Computed values

tetragonal PuNi2Si2 (space group I4/mmm) by r2SCAN meta-GGA => net spin moment 0.0 μB per atom